Formula & Symmetry & Functional & DOS within ~0.4 eV of EF [states/eV per atom] \\
\hline
Pt2HgSe3 & P-3m1 & r2SCAN & 0.177 \\